alpha-quartz SiO2 [P3221], Al-Ge pair (AlSi–GeSi), spin state with total moment 2 μB for defect charge +1 and 1 μB for defect charge 0, metastable form of the defect at charge +1 | DD-r2SCAN (remark: the pair isn't bound at some charges; such values missed their lab check) | vertical emission energy if radiative (electron capture at charge +1) 7.16 eV | vertical photoionization energy (electron release from charge 0) 10.34 eV | vertical emission energy if radiative (hole capture at charge 0) 0.24 eV | vertical photoionization energy (hole release from charge +1) 3.42 eV